Simulation summary

[BLYP] Sr2Sn2AsP (Pm) (remark: doubtful: it includes the strain energy of another functional's geometry): energy of mixing from SrSnAs and SrSnP in the Cmcm structure = 16.82 meV/atom